amorphous InGaZnO4 (cooled at 3 K/ps), O atom (bonded to 1 In, 1 Ga and 1 Zn; 2.85 Å from the defect) at an O vacancy holding one H (charge +1; as H on metal; the missing O was bonded to 1 In, 1 Ga and 1 Zn; nearest metals In at 1.7 Å, Ga at 2.1 Å, Zn at 2.2 Å, Zn at 2.8 Å and Ga at 3.0 Å) by r2SCAN (remark: not checked against measurements; a learned potential made the glass; without the cell's charged background, about 0.2 eV higher per unit of positive charge; with the core hole its sign may differ) -> ΔEB(O 1s, initial state) with respect to the pristine-film O average 0.02 eV, O 1s BE shift (initial state only, same atom, defective minus pristine) -0.02 eV